[r²SCAN+rVV10] w-Ga0.75Sc0.25N:Y with Y at 4.17% of cation sites, stress-free, one quasi-random Ga34Sc12Y2N48 cell (remark: not checked against measurements): static dielectric constant in the c-plane, strain-clamped = 10.67, ε_33^S (static) = 13.10